Simulation summary

[DFT-PBEsol] FeNi3GaGe3(11-1) surface (#6): surface energy γ = 1.50 J/m²
[DFT (r2SCAN)] Ti2Ni9Si(01-12) surface (#166), treated as non-magnetic: surface energy γ = 2.35 J/m²
[r2SCAN+D4] S(112) surface (#58): surface energy γ = 0.12 J/m²
[DFT (r2SCAN)] Mn3N(11-21) surface (#182): surface energy γ = 1.58 J/m²
[DFT (r2SCAN)] BaAl2I8 (P-4n2), (101) surface (remark: perhaps lowered by a distortion): surface energy γ = 0.13 J/m²
[r2SCAN+rVV10] CdBr2Cl3(013) surface (#2) (remark: may be polar): surface energy γ = 0.21 J/m²
[DFT (r2SCAN)] PdGeO4(010) surface (#65): surface energy γ = 1.39 J/m²
[r2SCAN+rVV10] Cs2SrCdI6(112) surface (#14): surface energy γ = 0.27 J/m²
[DFT (r2SCAN)] VCrMn4Co6B6(001) surface (#6): surface energy γ = 2.98 J/m²
[DFT (r2SCAN)] PbAl2O4(010) surface (#40): surface energy γ = 1.15 J/m²
[DFT (r2SCAN)] V5O12 (I-4), (120) surface (remark: perhaps lowered by a distortion): surface energy γ = 0.43 J/m²
[DFT (r2SCAN)] FeRu (P63/mmc), (0001) surface: surface energy γ = 2.25 J/m²